Simulation summary

## amorphous InGaZnO4 cooled from the melt at 3 K/ps, O atom (neighbours Ga at 1.91 Å (which has 5 O), In at 2.07 Å (5 O), In at 2.12 Å (5 O); 2.42 Å from the defect) at an O vacancy (charge +2; the missing O was bonded to 3 In and 1 Zn; nearest metals In at 2.2 Å, In at 2.3 Å, In at 2.6 Å, Zn at 2.7 Å and Ga at 3.1 Å), broadening width 1 eV, energies corrected to reproduce the experimental peak in ZnO
r2SCAN with a full core hole results
remark: such values missed their lab check; a learned potential made the glass
peak energy of the O K-edge absorption (5th of 5 peaks): 547.1 eV

## Ni2Si (dinickel silicide) in Pnma, #62, phosphorus trapped by the nickel vacancy, lowest-energy Ni site
PBEsol on rescaled r2SCAN geometries results
remark: not checked against measurements; the lowest interstitial has a host atom off its site, which may take a high barrier to reach; in the undisturbed crystal it would dissolve less, bind to vacancies more strongly and perhaps move faster; includes the vacancy's move to another kind of site
log10 of the vacancies per host atom needed to trap half of the P (100 °C): -35.2
log10 of the vacancies per host atom needed to trap half of the P (400 °C): -19.8
log10 of the vacancies per host atom needed to trap half of the P (800 °C): -12.7

## clean (100) surface of NiO, etch step SF4(g) → F (on 1 Ni) + SF3 (on 2 Ni and 1 O), with the surface's Ni-O parted (SF4 breaking its S-F bond), simulation cell with a 1.38 nm² cross-section parallel to the surface
r2SCAN+rVV10 results
remark: not checked against measurements; no Hubbard U; the adsorbed state is a chemically bound adduct; the path starts from an adduct
adsorption energy before reaction (negative if bound): -1.17 eV

## (010) face of orthorhombic NiSi (Pnma, b shortest), initially bare, with nitrogen adsorbed at an areal density of 14.2 atoms nm⁻², reaction NH3(g) → N(surface) + 3/2 H2(g), simulation cell with a 1.13 nm² cross-section parallel to the surface
r2SCAN+rVV10 results
remark: not checked against measurements; a rebuilt layer, which a real surface needn't reach; the starting surface has a lower form
mean reaction energy (from zero up to this coverage): -0.03 eV

## clean (-111) face of ZrO2 in the monoclinic phase, Cl atom (bonded to Si, and to Zr of the surface) of intact adsorbed SiH2Cl2, adsorption density 0.75 nm⁻²
PBEsol ΔSCF on r2SCAN+rVV10 geometries results
remark: its lab check passed, but had no case like this; at best metastable, as a reacted form is lower
core-level Cl 2p3/2 binding energy (from the vacuum level of the adsorbate-free surface, calibrated to one measured line): 204.42 eV

## hydroxylated monoclinic HfO2(-111) surface (2.3 terminal OH/nm², 2.3 bridging OH/nm²), surface Hf atom (bonded to 6 O, and to Cl of the adsorbate; 1.6 Å below the adsorbate-free surface's top heavy atom; one of 2 alike) beside intact adsorbed AlMeCl2, adsorption density 0.76 nm⁻²
PBEsol ΔSCF on r2SCAN+rVV10 geometries results
remark: its lab check passed, but had no case like this; its calibration, in a metal, may not carry over; a bond of the surface opens; less sure for a transition metal in a compound
core-level Hf 4f7/2 binding energy (from the vacuum level of the adsorbate-free surface, calibrated to one measured line): 21.13 eV

## YF3 (bulk) in Pnma, etch reaction YF3(s) + 3 HBr(g) → YBr3(g) + 3 HF(g)
r2SCAN+rVV10 results
overall reaction energy per atom removed: 4.79 eV

## rock-salt magnesium monoxide, gallium dopant on a magnesium site, M_tot = 0 μ_B at q = +1, M_tot = 1 μ_B at q = 0
DD-r2SCAN + one-dimensional multiphonon theory with HSE06 coupling results
remark: one charge is never the lowest (negative U); from an extrapolated curve; near or past the s-wave limit, so it only shows fast capture; such values missed their lab check badly, and real capture can be far faster
direct multiphonon capture cross-section at 300 K (electron capture at charge +1): 2.3e-12 cm²

## gaseous SnCl2(OMe2), name: dichloro(dimethyl ether)tin
binary-encounter-Bethe (BEB) theory on G0W0 levels//ωB97X-D3(BJ) results
remark: not checked against measurements
electron-impact ionization rate coefficient (Maxwellian electrons, kT = 2 eV): 5.9e-16 m³/s
electron-impact ionization rate coefficient (Maxwellian electrons, kT = 3 eV): 4.7e-15 m³/s
electron-impact ionization rate coefficient (Maxwellian electrons, kT = 5 eV): 2.9e-14 m³/s
electron-impact ionization rate coefficient (Maxwellian electrons, kT = 10 eV): 1.4e-13 m³/s

## exchange reaction TiH3Br(g) + BH3(g) → TiH4(g) + BH2Br(g)
ωB97X-D3(BJ) results
Ti-H distance (new bond in the first product): 1.69 Å
Ti-H Mayer bond order (new bond in the first product): 0.97
Hirshfeld charge on the Ti in the first product: 0.57 e
B-Br distance (new bond in the second product): 1.89 Å
B-Br Mayer bond order (new bond in the second product): 1.34
Hirshfeld charge on the B in the second product: 0.15 e

## rhombohedral lanthanum aluminum oxide in R-3c, #167, lanthanum vacancy defect, M_tot = 2 μ_B at q = -1, M_tot = 1 μ_B at q = -2
HSE06 hybrid DFT results
mass-weighted displacement ΔQ between the charge states (-1/-2): 3.98 amu^½ Å
largest displacement of an atom between the charge states (-1/-2): 0.23 Å

## reaction Rh(C2H4)2(acac)* → Rh(C2H4)(acac)* + C2H4* on Rh(111) precovered with 23.5 B per nm², 1.57 nm² cell, acac: acetylacetonate
rev-vdW-DF2 results
remark: the layer has a lower arrangement that the search missed; the surface itself rearranges; the search may have missed a lower arrangement of the layer
Rh-C distance in the transition state (breaking bond): 2.40 Å
magnitude of the transition state's imaginary frequency (rigid slab): 20 cm-1
net Bader charge on the adsorbate in the transition state: -0.01 e
zero-point correction to the forward barrier: -0.03 eV

## intermediate in the gas-phase formation of MoO2ClI and TiCl3I from MoO2I2 and TiCl4 via ligand exchange, total spin 0, having both the existing and the new bonds
ωB97X-D3(BJ) results
Mo-I distance (bond that the reaction breaks): 2.75 Å
Mo-I Mayer bond order (bond that the reaction breaks): 0.71
Ti-Cl distance (bond that the reaction breaks): 2.43 Å
Ti-Cl Mayer bond order (bond that the reaction breaks): 0.62
Mo-Cl distance (bond that the reaction forms): 2.52 Å
Mo-Cl Mayer bond order (bond that the reaction forms): 0.55

## amorphous SiC:H with a hydrogen content of 42 at.% (simulation cell Si40C44H60), reaction Si-C + HCl → Si-Cl + H-C of one molecule with one Si-C bond, scission of one typical 1.95 Å bond, first shell of attacked Si: 1 H + 3 C, of departing C: 4 Si, Si–C–Si angles involving this bond 108°, 109° and 110°
rev-vdW-DF2 on r2SCAN+rVV10 geometries results
remark: barely checked against measurements; the glass is a bond-switching model; probably about 0.2 eV too low, to judge by coupled cluster on molecules; the highest of 2 saddles; a higher saddle may lie on the way
transition-state energy (relative to the free gas and the empty glass): 2.88 eV
activation barrier (from the molecule's lowest state beside the bond): 2.09 eV

## TaSi2 (tantalum disilicide) in P6_222, #180, freestanding 1.07-nm-diameter nanowire oriented along the [2-1-10] direction, periodic Ta10Si20 cell of 30 atoms, current parallel to the wire, at 300 K
PBEsol + non-self-consistent spin-orbit coupling on rescaled r2SCAN geometries results
remark: not checked against measurements; partly reconstructed from the ideal cut; functionals differ widely on its moments
ballistic conductance: 2.49 G₀
ballistic conductance per cross-sectional area: 0.215 ×10¹⁵ S/m²
ratio to the bulk's ballistic conductance per area: 0.577
ratio to the bulk's conductivity (at the same constant relaxation time): 0.182

## amorphous In-Ga-Zn oxide (In:Ga:Zn = 3:1:1), O atom (bonded to 2 In, 1 Ga and 1 Zn; 3.25 Å from the defect) at an O vacancy holding one H (charge +1; as H on metal; the missing O was bonded to 2 In and 2 Zn; nearest metals Zn at 1.7 Å, Zn at 1.8 Å, In at 2.5 Å, In at 2.7 Å and Zn at 3.6 Å)
HSE06 on r2SCAN geometries results
remark: such values missed their lab check; a learned potential made the glass
quadrupole coupling C_Q of ¹⁷O: 2.84 MHz